Simulation summary

formula  system  method  remark  result
Si at the Σ9 (221)[1-10] symmetric tilt grain boundary in bcc W  substituting for W, 1.11 solute atoms per nm²  PBEsol + SOC + Landauer transport  the same calculation in r2SCAN missed its lab check on pure metals' clean boundaries; may not be converged  specific resistance added to the clean boundary's 0.14 fΩ m²; specific resistance 2.08 fΩ m²; mean electron reflection probability 61.9 %; Landauer conductance per area 0.2972 ×10¹⁵ S/m²
the reaction ZrI* → Zr* + I* on Si-terminated ZrSi2(021) (axes c < a < b)  -  optB88-vdW//rev-vdW-DF2  the same calculation in rev-vdW-DF2 missed its lab check  activation barrier from the adsorbed reactant 1.14 eV
amorphous In-Ga oxide (In:Ga = 2:1)  nearest metal to an H on metal at an O vacancy holding two H (charge 0)  LAK on r²SCAN geometries  such values missed their lab check, which had only other elements; a learned potential made the glass; some sites aren't minima in HSE06; some sites include a lasting rearrangement of the glass  size of the quadrupole coupling C_Q of ¹¹⁵In (mean over 7 sites where that is In) 189 MHz; size of the quadrupole coupling C_Q of ¹¹⁵In (lowest of 7 sites where that is In) 111 MHz; size of the quadrupole coupling C_Q of ¹¹⁵In (highest of 7 sites where that is In) 416 MHz; scatter (1σ) of the size of the quadrupole coupling C_Q of ¹¹⁵In (over 7 sites where that is In) 105 MHz; size of the quadrupole coupling C_Q of ¹¹⁵In (mean over the 3 sites where it's bonded to 4 O and 1 H) 242 MHz; size of the quadrupole coupling C_Q of ¹¹⁵In (mean over the 4 sites where it's bonded to 5 O and 1 H) 150 MHz
the reaction CH3NNH* → CH3NN* + H* on Pt(111)  -  harmonic transition-state theory on r²SCAN+rVV10//rev-vdW-DF2  the same calculation in rev-vdW-DF2 missed its lab check on barriers  log10 of the forward rate constant in s⁻¹ (200 °C) 7.4; log10 of the forward rate constant in s⁻¹ (300 °C) 8.3; log10 of the forward rate constant in s⁻¹ (400 °C) 8.9; log10 of the backward rate constant in s⁻¹ (300 °C, per site at unit coverages) 3.7; log10 of the reaction probability per collision from the gas (300 °C) 0.0
Ge(111), with one H on each top Ge atom  etch step (*Ge)2GeH2 → the surface without it + GeH2(g) (GeH2 leaving; once the site has reacted with 1 H2), 1.25 nm² cell  RPBE//r²SCAN+rVV10  r2SCAN+rVV10 missed its lab check on desorption; includes the relief of any strain from the step before  reaction energy (to the separated products) 2.13 eV
a-InGaO (In:Ga = 3:1)  O atom (of a hydroxyl; neighbours In at 2.08 Å (which has 5 O), In at 2.24 Å (6 O); H at 0.990 Å; 0.99 Å from the defect) at interstitial H (charge -1; as a hydroxyl; nearest metals In at 2.6 Å, In at 2.6 Å, In at 3.0 Å, In at 3.0 Å and Ga at 3.2 Å)  r2SCAN  such values missed their lab check; a learned potential made the glass; it may ionize in a larger cell; metals trap two of the electrons, and in HSE06 such forms are almost never as stable as charge +1; includes a lasting rearrangement of the glass  quadrupole coupling C_Q of ¹⁷O 6.43 MHz; field-gradient asymmetry η 0.47
tetragonal (P42/nmc) ZrO2 with Nd on 6.25% of the cation sites and compensating vacancies on 1.56% of the O sites  clamped to the polar phase's (111) plane at 0% biaxial strain, in its own lowest orientation, one quasi-random Zr30Nd2O63 cell  PBEsol  the same calculation in r2SCAN+rVV10 missed its lab check; the tetragonal cell is distorted, and is tetragonal only on average  energy relative to the polar Pca21 film -1.5 meV per formula unit
a-GaZnO (Ga:Zn = 1:5)  O atom (bonded to 3 Zn; 3.39 Å from the defect) at interstitial H (charge +1; as a hydroxyl; nearest metals Zn at 2.3 Å, Zn at 2.3 Å, Zn at 2.4 Å, Zn at 2.6 Å and Zn at 2.9 Å)  HSE06 on r²SCAN geometries  such values missed their lab check; a learned potential made the glass  quadrupole coupling C_Q of ¹⁷O 3.11 MHz